DFT results

In experiments on bulk CdBr2 (R-3m), the band gap is 4.5 eV. Calculations on a nanosheet of CdCl2-type cadmium bromide [R3̄m] (5 monolayers) with HSE06@PBE yield a theoretical min. direct gap of 3.995 eV.